Computed values

We ran optB88-vdW on In$_4$BiSb$_3$ (P$\bar{4}$3m, #215) (+2.4% uniaxial strain along [001]) (remark: without LO-TO splitting) and found that its highest Γ-point phonon frequency is 156 cm⁻¹.
When BiSbTe3 (P2/m) is calculated with r2SCAN+D4, the volume per atom is 34.2 Å3/atom.